DFT results

Calculations on Zr5Sn3(11-22) [No. 193] with DFT (PBEsol) yield a surface energy of 1.7 J/m2. Calculations on CrNiP(112) [No. 62] with r2SCAN meta-GGA yield a surface energy of 1.6 J/m2. With r2SCAN meta-GGA, we obtain for LiPtAl2(221) [No. 225] a surface energy of 1.3 J/m2. Calculations on ordered ZnTe0.2Se0.8(312) [No. 82] with r²SCAN+rVV10 yield a surface energy of 0.5 J/m2. Calculations on SrAlIO6(10-10) [No. 163] with r2SCAN meta-GGA yield a surface energy of 1.2 J/m2. With r2SCAN meta-GGA, we obtain for Nd2Al3Si(20-21) [No. 191] a surface energy of 1.2 J/m2. With r2SCAN meta-GGA, we obtain for BiAl(BO3)2(11-1) [No. 5] a surface energy of 0.8 J/m2. Calculations on LiBa2Fe2N3(131) [No. 15] with r2SCAN meta-GGA yield a surface energy of 0.8 J/m2. With r2SCAN meta-GGA, we obtain for pyroxene-type BiGaO3(010) a surface energy of 0.6 J/m2. With r2SCAN meta-GGA, we obtain for BaZnO2(10-10) [No. 152] a surface energy of 1.0 J/m2. Calculations on Hf2Zn(102) [No. 139] with r2SCAN meta-GGA yield a surface energy of 2.0 J/m2. Calculations on the (111) surface of Th2Cu2Sn [Cmmm] with r²SCAN+rVV10 yield a surface energy of 1.4 J/m2.